## Ga2Hf6B [P4/mmm]
LDA results
DOS near EF (about ±0.2 eV): 0.671 states/eV per atom

## TiV4C5 [R-3m]
PBEsol results
average volume per atom: 8.9 Å³/atom

## PbCdAg2S3Te [Cm]
PET-OMat-S (machine-learned potential) results
G_Hill: 12.25 GPa
E_Hill: 33.57 GPa
νH: 0.371
longitudinal sound velocity vl (polycrystalline): 3.261 km s⁻¹
speed of sound (shear waves, polycrystal): 1.478 km s⁻¹
θD from elastic constants: 163.2 K

## FeCo2Ni2 [R3m], -0.75% biaxial strain in the (0001) plane
MEAM (force field) results
average volume per atom: 11.1 Å³/atom

## ordered Mg0.4Zn0.6Te [Imm2]
r²SCAN results
theoretical band gap Eg: 2.15 eV

## Ga2Pd9Hf [P4/mmm]
r²SCAN results
crystallographic density Dx: 11.72 g/cm3
average nearest-neighbor distance ⟨dNN⟩: 2.736 Å
unit cell dimension a: 3.944 Å
unit-cell parameter c: 11.62 Å
⟨dNN⟩ (Ga site, 12-fold coordination): 2.762 Å

## SnPbSeTe [P4/nmm], +1.5% biaxial strain in the (001) plane
rev-vdW-DF2 results
average volume per atom: 31.7 Å³/atom

## Pt3SrB [P4mm]
PBEsol results
lowest optical-branch frequency at the BZ center (negative for an imaginary mode): 94.21 cm⁻¹

## PbAlMn [P4/nmm]
PBEsol results
remark: without LO-TO splitting
maximum zone-center phonon frequency (no LO-TO splitting): 302 cm⁻¹

## LaScOS2 [P4/nmm]
HSE06 results
absorption edge at α = 10 μm⁻¹: 3.285 eV
reflectance at 589 nm: 20.04 %
n(589 nm): 2.621
imaginary refractive index (589 nm): 0.018
n(193 nm): 2.144
imaginary refractive index (193 nm): 1.261

## Ta8CP3 [P422]
SevenNet-l3i5 (machine-learned potential) results
K0: 226 GPa

## AuFe4Ta [F-43m]
r²SCAN results
remark: doubtful
K0: 163 GPa

## ordered W0.5Mo0.5 [Fd-3m]
r²SCAN results
unit cell dimension a: 6.319 Å
crystallographic density Dx: 14.73 g/cm3
average nearest-neighbor distance ⟨dNN⟩: 2.736 Å

## MnAgTe2 [Cm]
LDA results
total magnetic moment per atom: 0.00 μB/atom

## zinc-blende AlN, [110], [001] shear strain component = +1.5%
r²SCAN results
directional harmonic mean hole mass ⟨1/mh*⟩⁻¹: 0.685 m₀
E_strain: 1.454 meV per atom
σ_shear: 2.979 GPa

## CrMn7 [I4/mmm]
r²SCAN results
remark: doubtful
crystallographic density Dx: 7.024 g/cm3
average nearest-neighbor distance ⟨dNN⟩: 2.547 Å
unit cell dimension a: 4.180 Å
unit-cell parameter c: 11.81 Å
average first-shell bond length around the Mn site: 2.677 Å